Simulation summary

When the Nᵢ (q = 0) defect in Ni₈Cu₃ intermetallic [C2/m, no. 12] (33-atom cell, Ni-rich) is calculated with PET-OMat-S (machine-learned potential), the defect formation energy is 0.32 eV.

We ran r2SCAN on the (010) surface plane of Hg₃SeTe₂ [Imm2, no. 44] (6.8 Å film) and found that its ionization energy is 5.22 eV.

When Ta₄W₂Mo₃ intermetallic [P-3m1, no. 164] is calculated with PET-OMat-S (machine-learned potential), the shear modulus (Hill average) is 78.84 GPa, the Young's modulus (Hill average) is 212.7 GPa, the elastic constant C11 is 333.3 GPa, the elastic constant C12 is 180.3 GPa, the elastic constant C13 is 187.4 GPa and the elastic constant C33 is 330.1 GPa.

We ran r2SCAN on the (010) surface plane of BeZn₃SeTe₃ [Cm, no. 8] (8.3 Å film) and found that its surface energy is 0.27 J/m2.

We ran HSE06 on the (110) surface of Ti4Mo3 [C2/m] (8.0 Å film) and found that its calculated band gap is 0.00 eV.

When the V_Si (q = 0) defect (site 1 of 7) in GeSi₁₅ [R3, no. 146] (32-atom cell, Si-rich) is calculated with r2SCAN, the defect formation energy is 2.24 eV.

We ran HSEsol on Ca₃MgIn₁₂ intermetallic [P4/mmm, no. 123] (remark: doubtful) and found that its density of states within about 0.4 eV of the Fermi level is 0.420 states/eV per atom.

When the hafnium iron nickel silicide HfFeNiSi₂ [I-4m2, no. 119] is calculated with PBEsol (remark: without LO-TO splitting), the top optical phonon is 529 cm-1.

When ZrRu2Ge2 [I4/mmm] is calculated with HSE06, the elastic constant C33 is 307.9 GPa, the elastic constant C44 is 56.42 GPa, the Poisson's ratio (Hill average) is 0.333, the longitudinal speed of sound in a polycrystal is 5.665 km/s, the transverse speed of sound in a polycrystal is 2.838 km/s and the elastic Debye temperature is 372.8 K.

We ran r2SCAN on the (10-10) surface plane of lithium thallium titanium chloride LiTl₂TiCl₆ [P-3m1, no. 164] (17.8 Å film) and found that its electron affinity is 4.03 eV.

We ran r2SCAN on the molybdenum zirconium oxide MoZr₃O₈ [C222, no. 21] and found that its net moment is 0.17 μB/atom.

We ran r²SCAN+rVV10 on the V_S (q = 0) defect (site 1 of 8) in NbW₄S₈Se₂ [Cm, no. 8] (30-atom cell) and found that its density of states within about 0.4 eV of the Fermi level is 0.280 states/eV per atom.

When the (100) surface plane of magnesium lanthanum palladium silicide MgLaPdSi₂ [I-4m2, no. 119] (10.4 Å film) is calculated with r2SCAN, the mean distance to the nearest neighbour is 2.598 Å, the distance between the film's outermost nuclei is 8.936 Å and the shortest distance between two atoms is 2.349 Å.

When the (101) surface plane of Fe₄Rh₅Zn intermetallic [P4/mmm, no. 123] (11.6 Å film) is calculated with PBEsol, the work function is 4.22 eV.

When Hf₃MoRu₂ intermetallic [P4/mmm, no. 123] is calculated with PBEsol, the lowest optical phonon at the zone centre (negative if imaginary) is 75.79 cm⁻¹.

When the Al_Cd defect (site 2 of 3) in Cd₃Zn₃Se₅Te [Cm, no. 8] (1 in 9) is calculated with HSE06 (remark: doubtful: it includes the strain energy of another functional's geometry), the substitution energy is 0.81 eV.

We ran HSE06 on a neutral In vacancy (site 1 of 2) in Mg12PtIn3 [P4/mmm] (32-atom cell, from the pure elements) (remark: doubtful: it includes the strain energy of another functional's geometry) and found that its defect formation energy is 1.38 eV.

We ran PBEsol on the Bi_Te defect in beryllium copper tin telluride BeCu₂SnTe₄ [I-4, no. 82] (1 in 16) and found that its calculated gap between filled and empty levels is 0.000 eV.

We ran r²SCAN+SOC on the Al_Au (q = 0) defect in barium gold aluminum germanide BaAuAl₂Ge [I4mm, no. 107] (25-atom cell, from the pure elements) and found that its defect formation energy is 1.42 eV.

We ran PBEsol on the V_Co (q = 0) defect (site 1 of 13) in Co₁₃Pd intermetallic [Cm, no. 8] (42-atom cell) and found that its density of states within about 0.4 eV of the Fermi level is 0.992 states/eV per atom, its spin polarisation near the Fermi level is -55.58 %, its net spin moment of the cell is 62.92 μB and its largest spin moment on one atom is 1.768 μB.

We ran LDA on a neutral Zn-on-Hg antisite in MgHgZn2Te4 [P3m1] (32-atom cell, from the pure elements) (remark: doubtful: the cell isn't fully relaxed) and found that its defect formation energy is -0.63 eV.

When Na₆Np₂O₇N [Cm, no. 8] (middle pair) is calculated with r2SCAN (remark: doubtful: it includes the strain energy of another functional's geometry), the interaction energy of the pair (negative for attraction) is 0.334 eV.

We ran HSE06 on LaSeS [Cm, no. 8] and found that its density is 4.939 g/cm³, its mean distance to the nearest neighbour is 2.657 Å, its lattice constant a is 14.81 Å, its lattice constant b is 4.275 Å, its lattice constant c is 5.750 Å and its β of the conventional cell is 112.7 °.

We ran r2SCAN on the (110) surface plane of zirconium tantalum silicide Zr₃TaSi₂ [Fmm2, no. 42] (6.8 Å film) and found that its surface energy is 2.34 J/m2.